With r2SCAN-D4//ωB97X-D3(BJ), we obtain for the exchange reaction ZrF₄(g) + AlH(CH₃)₂(g) → ZrHF₃(g) + Al(CH₃)₂F(g) (remark: not checked against measurements) a reaction enthalpy at 298 K of 28.3 kJ/mol.
Calculations on the gas-phase silylation reaction IrCl(CO)₃ + SiH₄ → Ir(SiH₃)(CO)₃ + HCl with CCSD(T)//ωB97X-D3(BJ) (remark: not checked against measurements) yield a reaction enthalpy at 298 K of 34.3 kJ/mol.
Calculations on the gas-phase reaction RuOF2 → RuOF + F with CCSD(T)//PBE0-D3(BJ) (remark: not checked against measurements; a ground state's spin is unsure; the program warned about an electronic state) yield a reaction enthalpy at 298 K of 403.7 kJ/mol.
Calculations on the gas-phase reaction Cu(hfac)(vtms) + HF → CuF(vtms) + Hhfac (hfac: hexafluoroacetylacetonato, vtms: vinyltrimethylsilane) with r2SCAN-D4//PBE0-D3(BJ) (remark: not checked against measurements) yield a reaction enthalpy at 298 K of 92.7 kJ/mol.
With ωB97M-V//ωB97X-D3(BJ), we obtain for the gas-phase oxidative addition Mo(CH2CHCH2)Cp(CO) + NH3 → MoH(CH2CHCH2)(NH2)Cp(CO) (remark: this method missed its lab check on transition metals' reaction enthalpies) a reaction enthalpy at 298 K of 6.1 kJ/mol, a Gibbs energy of reaction at 100 °C and 1 bar of 65.1 kJ/mol, a Gibbs energy of reaction at 200 °C and 1 bar of 80.7 kJ/mol, a Gibbs energy of reaction at 300 °C and 1 bar of 96.0 kJ/mol and a Gibbs energy of reaction at 400 °C and 1 bar of 111.1 kJ/mol.
Calculations on the gas-phase reaction GaH2Cl → GaH + HCl with r2SCAN-D4//PBE0-D3(BJ) (remark: not checked against measurements) yield a reaction enthalpy at 298 K of 200.8 kJ/mol.
With CCSD(T)//ωB97X-D3(BJ), we obtain for the gas-phase abstraction TaBr5 + CH3 → TaBr4 + CH3Br (remark: the same calculation in ωB97M-V missed its lab check on transition metals' reaction enthalpies; strong spin-orbit coupling is left out) a reaction enthalpy at 298 K of -16.8 kJ/mol.
Calculations on the gas-phase ligand substitution of WF₆ with SiH₃N(CH₃)₂, giving W(N(CH₃)₂)F₅ and releasing SiH₃F with PBE0-D3(BJ)//ωB97X-D3(BJ) (remark: not checked against measurements) yield a reaction enthalpy at 298 K of -60.1 kJ/mol.
Calculations on the gas-phase protolysis TiF4 + CH3OH → Ti(CH3O)F3 + HF with r2SCAN-D4//ωB97X-D3(BJ) (remark: the same calculation in ωB97M-V missed its lab check on transition metals' reaction enthalpies) yield a reaction enthalpy at 298 K of 22.5 kJ/mol.
Calculations on the exchange reaction TaF₅(g) + TiCl₄(g) → TaClF₄(g) + TiCl₃F(g) with PW6B95-D3(BJ)//ωB97X-D3(BJ) (remark: not checked against measurements) yield a reaction enthalpy at 298 K of 7.1 kJ/mol.
Calculations on the gas-phase reaction Al(dmap)(CH3)2 → Al(CH3N(CH2)CH2CH(CH3)O)(CH3) + CH4 (dmap: 1-dimethylamino-2-propoxide) with CCSD(T)//PBE0-D3(BJ) (remark: not checked against measurements) yield a reaction enthalpy at 298 K of 102.6 kJ/mol.
With PBE0-D3(BJ), we obtain for the gas-phase reaction SiMe3(NHSiMe3) + H2O → SiMe3(OH) + SiMe3(NH2) (remark: not checked against measurements) a reaction enthalpy at 298 K of -25.5 kJ/mol and a reaction entropy at 298 K and 1 bar of 37 J/(mol K).